When the initial uptake of Mo(C6H6)2 after the inhibitor aniline (100 Pa; a full layer wherever it stays) on bare Mo(110) as against amorphous SiO₂ with 4.1 × 10¹⁴ OH/cm² (p_precursor = 10 Pa) is calculated with transition-state theory on r2SCAN+rVV10 (no better than guessing on published processes) (remark: this method missed its lab check on sticking probabilities; first steps on ideal surfaces, not a film's selectivity; one patch of a glass that a learned potential made; the limits are for a further step that takes 1 s or no time; the slab has a lower form; this approach missed its lab check on selectivity; uptake on Mo(110) is rough; uptake on SiO2 may be too low), the lower bound on log10 of the ratio of uptake rates, Mo(110) to SiO₂, at 150 °C is -15.2, the lower bound on log10 of the ratio of uptake rates, Mo(110) to SiO₂, at 250 °C is -12.4, the lower bound on log10 of the ratio of uptake rates, Mo(110) to SiO₂, at 350 °C is -10.4, the upper bound for the uptake rate on Mo(110) relative to that on SiO₂, as log10, at 150 °C is -12.3, the upper bound for the uptake rate on Mo(110) relative to that on SiO₂, as log10, at 250 °C is -7.4 and the upper bound for the uptake rate on Mo(110) relative to that on SiO₂, as log10, at 350 °C is -4.1.